Calculated properties

When Sr₂CuAu₄Zn₃ (space group #115) is calculated with r2SCAN, the Sr 4d contribution to N(EF) in states per eV per Sr atom is 0.54, the Cu 3d contribution to N(EF) in states per eV per Cu atom is 0.092, the Au 5d contribution to N(EF) in states per eV per Au atom is 0.063 and the Zn 3d contribution to N(EF) in states per eV per Zn atom is 0.006. When Sc₃Te₄ (space group #160) is calculated with r²SCAN+rVV10, the incompressibility is 34 GPa.